DFT results

Within HSE06-D3(BJ)//r2SCAN+rVV10, bis(2,4-dimethylpentadienyl)ruthenium adsorbed on amorphous SiO2 with 4.1 OH per 100 Å² of surface (1.45 nm² supercell) (remark: not checked against measurements; one patch of a glass that a learned potential made; the slab has a lower form) is found to have a molecular adsorption energy (negative if bound) of -1.37 eV.